Sc2GeSe (space group R-3m)
functional: r²SCAN
lowest optical-branch frequency at the BZ center (negative for an imaginary mode): 145.6 cm-1

stannite silver zinc tin sulfide, ε_biax = +0.5% in the (001) plane
functional: HSE06
theoretical Eg: 1.38 eV